Calculated properties

[harmonic transition-state theory on rev-vdW-DF2] reaction Al(CH3CH(CH2)CH3)2(EtCp)* → Al(CH3CH(CH2)CH3)2* + (EtCp)* on Al/Co-terminated CoAl(110) (remark: this method missed its lab check on barriers; the program warned about an electronic state): log10 k_fwd (s⁻¹) at 200 °C = 7.2, log10 k_fwd (s⁻¹) at 300 °C = 8.3, log10 k_fwd (s⁻¹) at 400 °C = 9.0
[harmonic transition-state theory on optB88-vdW//rev-vdW-DF2] surface reaction CH3OH_ads → CH3_ads + OH_ads at the Al/Ni-terminated (110) surface of NiAl (remark: the same calculation in rev-vdW-DF2 missed its lab check on barriers; a structure isn't fully relaxed): log10 k_fwd (s⁻¹) at 200 °C = 2.2, log10 k_fwd (s⁻¹) at 300 °C = 4.3, log10 k_fwd (s⁻¹) at 400 °C = 5.8, log10 kb (s⁻¹ per site, unit coverages) at 300 °C = 0.4, reactive sticking coefficient at 300 °C (log10) = -5.5
[harmonic transition-state theory on optB88-vdW//rev-vdW-DF2] loss of the cyclic CCHCHCHCH ligand from adsorbed Ru(cyclo-CCHCHCHCH) to the Ru(0001) surface, leaving Ru* (remark: the same calculation in rev-vdW-DF2 missed its lab check on barriers): log10 k_fwd (s⁻¹) at 200 °C = 5.2, log10 k_fwd (s⁻¹) at 300 °C = 6.6, log10 k_fwd (s⁻¹) at 400 °C = 7.6, log10 kb (s⁻¹ per site, unit coverages) at 300 °C = 10.1
[harmonic transition-state theory on optB88-vdW//rev-vdW-DF2] transfer of (CH3)3CN from adsorbed Ta((CH3)3CN) onto the Al-terminated Al3Ta(110) surface leaving Ta as an adatom (remark: the same calculation in rev-vdW-DF2 missed its lab check on barriers; the saddle has no imaginary mode on a rigid slab; a much lower path may exist; an earlier saddle may be higher): log10 k_fwd (s⁻¹) at 200 °C = -5.6, log10 k_fwd (s⁻¹) at 300 °C = -2.7, log10 k_fwd (s⁻¹) at 400 °C = -0.6, log10 kb (s⁻¹ per site, unit coverages) at 300 °C = 3.8
[harmonic transition-state theory on RPBE//rev-vdW-DF2] transfer of one CH3C(CH2)CH3 ligand from adsorbed Sc(CH3C(CH2)CH3)I2 onto the Al/Sc-terminated Al3Sc(111) surface to leave adsorbed ScI2: log10 k_fwd (s⁻¹) at 200 °C = 0.9, log10 k_fwd (s⁻¹) at 300 °C = 2.7, log10 k_fwd (s⁻¹) at 400 °C = 4.0, log10 kb (s⁻¹ per site, unit coverages) at 300 °C = 5.0
[harmonic transition-state theory on RPBE//rev-vdW-DF2] HCN(a) → CN(a) + H(a) on the Si-terminated (111) face of CoSi2: log10 k_fwd (s⁻¹) at 200 °C = 1.6, log10 k_fwd (s⁻¹) at 300 °C = 3.7, log10 k_fwd (s⁻¹) at 400 °C = 5.1, log10 kb (s⁻¹ per site, unit coverages) at 300 °C = 4.6, reactive sticking coefficient at 300 °C (log10) = -7.7
[harmonic transition-state theory on r2SCAN+rVV10//rev-vdW-DF2] CH2CNCH2(ads) → CH2CN(ads) + CH2(ads) on Cu(111) (remark: the same calculation in rev-vdW-DF2 missed its lab check on barriers): log10 k_fwd (s⁻¹) at 200 °C = -0.2, log10 k_fwd (s⁻¹) at 300 °C = 2.4, log10 k_fwd (s⁻¹) at 400 °C = 4.2, log10 kb (s⁻¹ per site, unit coverages) at 300 °C = 3.9
[harmonic transition-state theory on r2SCAN+rVV10//rev-vdW-DF2] splitting of SiCl3N(CH3)2* into N(CH3)2* and SiCl3* on the Mo5Si3(110) surface with silicon as the outermost layer (remark: the same calculation in rev-vdW-DF2 missed its lab check on barriers; only an estimate, as no saddle converged; further bonds break past the saddle): log10 k_fwd (s⁻¹) at 200 °C = 5.2, log10 k_fwd (s⁻¹) at 300 °C = 6.2, log10 k_fwd (s⁻¹) at 400 °C = 7.0, log10 kb (s⁻¹ per site, unit coverages) at 300 °C = -3.7, reactive sticking coefficient at 300 °C (log10) = -6.2
[harmonic transition-state theory on rev-vdW-DF2] reaction of adsorbed Ti(NH2)F2 to give adsorbed Ti(HF)(NH)F on a slab of TiN(100) terminated by N/Ti (remark: this method missed its lab check on barriers; only an estimate, as no saddle converged): log10 k_fwd (s⁻¹) at 200 °C = -9.5, log10 k_fwd (s⁻¹) at 300 °C = -5.3, log10 k_fwd (s⁻¹) at 400 °C = -2.4, 300 °C reverse rate constant, log10(k/s⁻¹) = 12.5
[harmonic transition-state theory on optB88-vdW//rev-vdW-DF2] surface reaction MoO(NH2)Cl4(ads) → MoOCl4(ads) + NH2(ads) on Mo/N-terminated β-Mo2N(001) (remark: the same calculation in rev-vdW-DF2 missed its lab check on barriers; the barrier may be too low, as DFT didn't follow the whole path): log10 k_fwd (s⁻¹) at 200 °C = 8.5, log10 k_fwd (s⁻¹) at 300 °C = 9.2, log10 k_fwd (s⁻¹) at 400 °C = 9.7, log10 kb (s⁻¹ per site, unit coverages) at 300 °C = -6.5
[harmonic transition-state theory on RPBE//rev-vdW-DF2] SiClCH3* → SiCH3* + Cl* step on the Si-terminated IrSi(011) slab (axes b < a < c): log10 k_fwd (s⁻¹) at 200 °C = 10.7, log10 k_fwd (s⁻¹) at 300 °C = 11.1, log10 k_fwd (s⁻¹) at 400 °C = 11.4, log10 kb (s⁻¹ per site, unit coverages) at 300 °C = 8.7
[harmonic transition-state theory on optB88-vdW//rev-vdW-DF2] the reaction CH3NH2* → CH3NH* + H* on Ni-terminated δ-Ni2Si(100) (axes b < a < c) (remark: the same calculation in rev-vdW-DF2 missed its lab check on barriers): log10 k_fwd (s⁻¹) at 200 °C = -1.2, log10 k_fwd (s⁻¹) at 300 °C = 1.2, log10 k_fwd (s⁻¹) at 400 °C = 2.8, log10 kb (s⁻¹ per site, unit coverages) at 300 °C = 2.6, reactive sticking coefficient at 300 °C (log10) = -3.3